Task: estimate the DFT-PBE result for a NiPtW(100) slab (#44) (6.8 Å film) (remark: doubtful: it includes the strain energy of another functional's geometry).
Answer: surface energy 2.91 J/m²

Task: estimate the HSE06@PBE result for substitutional P on the O site (PO) in AlC2LiO6 (#148) (1 in 24) (remark: doubtful).
Answer: calculated widest gap near the Fermi level 2.481 eV

Q: What does MACE-MPA-0 (machine-learned potential) give for Ta2WCN2 (Amm2)?
A: The bulk modulus is 333 GPa.

Q: What does DFT (LDA) give for a thin (100)-oriented layer of F4GaRb (about 7 Å thick (on the ordered crystal's own axes)) (remark: doubtful)?
A: The electron affinity is 3.52 eV.